Computed values

| Crystal | System | Functional | Remark | Reaction energy per added molecule (on going from 2.98 to 3.98 per nm², negative if favourable) [eV] | Reaction energy per added molecule (on going from 3.98 to 4.47 per nm², negative if favourable) [eV] |
|---|---|---|---|---|---|
| bare wurtzite ZnO(10-10) | ordered monolayer of the carboxylic acid C12H22O2 (R-COOH → RCOO* + H*, R = undec-10-enyl, H* on a surface anion) | r2SCAN+rVV10 on rev-vdW-DF2 geometries | not checked against measurements; a small difference, which magnifies errors | -2.3 | -2.1 |